Within DFT (r2SCAN), the Mg-Mn-Rh compound MgMnRh$_2$ (#123) is found to have a density of states at the Fermi level of 0.55 per eV per atom.

Within r²SCAN+rVV10, the yttrium zinc antimonide Y$_6$ZnSb$_2$ (#189) is found to have a density of states at the Fermi level of 0.38 per eV per atom.

the Ba-Au-Zn compound Ba$_3$Au$_3$Zn$_2$ (#63) was studied in DFT (r2SCAN), where its density of states at the Fermi level equals 0.67 per eV per atom.

the Ti-Ir-Cu compound TiIrCu (#63) was studied in DFT (r2SCAN), where its density of states at the Fermi level equals 0.74 per eV per atom.

Within DFT (r2SCAN), the V-Pt-Sn compound VPt$_6$Sn (#123) is found to have a density of states at the Fermi level of 0.50 per eV per atom.

Within DFT (r2SCAN), the Zn-Al compound Zn$_7$Al$_2$ (#162) is found to have a density of states at the Fermi level of 0.27 per eV per atom.

the calcium rhodium antimonide Ca$_6$RhSb$_2$ (#189) was studied in r²SCAN+rVV10, where its density of states at the Fermi level equals 0.30 per eV per atom.

the calcium palladium indium arsenide Ca$_2$Pd$_4$InAs$_3$ (#115) was studied in DFT (r2SCAN), where its density of states at the Fermi level equals 0.49 per eV per atom.